Calculated properties

Task: estimate the DFT (r2SCAN) result for Mn5NiPdRh in P4/mmm, No. 123.
Answer: shear modulus 49 GPa and Young's modulus 130 GPa

Task: estimate the r2SCAN+U result for Cl4MnSr in I4_1/a, No. 88.
Answer: density 2.97 g/cm³ and energy above competing phases 16 meV/atom

Task: estimate the r2SCAN+U result for F6MnPb2 in Fmm2, No. 42.
Answer: net moment 0.0 μB/atom

Task: estimate the DFT (r2SCAN) result for TlCu6S4 in I4/mmm.
Answer: volume 17 Å³/atom

Task: estimate the GW (G0W0 from HSE06) result for cubic Ca3Cl3P.
Answer: computed band gap 4.0 eV

Q: What does r2SCAN+rVV10 give for F6PbPd in R-3, No. 148?
A: The volume is 15 Å³/atom.

Q: What does r2SCAN+rVV10 give for SnTe3Tl4 in R-3m, No. 166?
A: The density is 7.98 g/cm³, the energy above competing phases is 52 meV/atom, the cohesive energy is 2.83 eV/atom and the states at Fermi level is 0.05 per eV per atom.
As measured, SnTe3Tl4 (tetragonal, I4/mcm) has a density of 8.53 g/cm³ (directly measured).

Q: What does DFT (r2SCAN) give for Co3Ge in Pm-3m, No. 221?
A: The largest atomic moment is 1.68 μB and the size of the spin polarisation at Fermi level is 48 %.